Calculated properties

PET-OMAD-S (machine-learned potential) predicts that In1 N5 Sc2 Y2 (R3m, #160) has a single-crystal elastic constant C44 of 100.0 GPa, a Poisson's ratio from the Hill-averaged bulk and shear moduli of 0.241, an isotropic aggregate VP of 7.419 km s⁻¹, an aggregate shear-wave velocity VS of 4.334 km s⁻¹ and a θD^el of 614.1 K. r2SCAN+D4 predicts that CdZn4S3Se2 (R3m) has a directionally averaged hole effective mass (harmonic mean) of 0.409 m_0. PET-OMat-S (machine-learned potential) predicts that LiAlSe2 (R-3m) has a single-crystal elastic constant C44 of 17.77 GPa, a Poisson's ratio from the Hill-averaged bulk and shear moduli of 0.249, an isotropic aggregate VP of 4.542 km s⁻¹, an aggregate shear-wave velocity VS of 2.625 km s⁻¹ and a θD^el of 324.7 K. PBEsol predicts that Ge9 Si1 (R3m, #160) (+0.75% [1-100]/[0001] shear strain) has a strain energy of 0.201 meV atom⁻¹ and a τ_shear of 0.327 GPa. PBE+D3(BJ) gives HfSnCl8 (P2) a mean atomic volume of 27.4 Å3/atom. LDA predicts that Mg2GeSiO6 (R3) (remark: doubtful: it includes the strain energy of another functional's geometry) has a formation energy of -2.86 eV per atom. rSCAN predicts that N2 Nb1 Ta1 (P3m1, #156) (uniaxial [11-20] strain of -2%) has a mean atomic volume of 10.5 Å3/atom. PBE predicts that Ag2 Al3 Ni1 (P4/mmm, #123) (-1.5% biaxial strain parallel to (001)) has a DOS near EF (about ±0.2 eV) of 0.318 states/eV per atom, a strain energy of 1.112 meV atom⁻¹ and a direction-averaged in-plane stress σip (positive for tension) of -0.850 GPa. LDA predicts that Sc2YAl2N5 (R-3m) has a mean atomic volume of 10.4 Å3/atom. r²SCAN predicts that Ge1 Ti1 (P63/mmc, #194) (NiAs-type starting geometry) (remark: doubtful) has a DOS near EF (about ±0.2 eV) of 0.352 states/eV per atom. PBEsol gives CaMg3H8 (Immm) (at 6 GPa) a largest H–ligand distance in the first coordination shell of 2.251 Å and a volume change of -10.43 %. r2SCAN+SOC gives Ga3InN4 (P3m1) a formation energy of -0.45 eV per atom. PBEsol gives an isolated sheet of Pb1 S1 an electron effective mass of 0.15 m_0. LDA gives Mg1 Te1 (P63/mmc, #194) (under 6 GPa pressure) a lattice constant a of 4.650 Å, a unit-cell edge length c of 5.809 Å, a volumetric mass density of 4.637 g/cc, a mean NN distance of 2.685 Å, a shortest bond length from Mg to its first coordination sphere of 2.685 Å and a largest Mg–ligand distance in the first coordination shell of 2.904 Å. As measured, Mg1 Te1 (wurtzite, P63mc) at ambient pressure has a density of 3.85 g/cm³. r2SCAN+rVV10 gives C2 Ge1 Pb3 (Imm2, #44) a DOS near EF (about ±0.2 eV) of 0.156 states/eV per atom. LDA predicts that Co1 Ni1 Ru1 Ti1 (F-43m, #216) (remark: doubtful: it includes the strain energy of another functional's geometry) has a formation energy of -0.16 eV per atom.